Calculated properties

formula	space group	method	ρ [g cm⁻³]
La2Cu2O5	C2/c	r2SCAN+U	6.89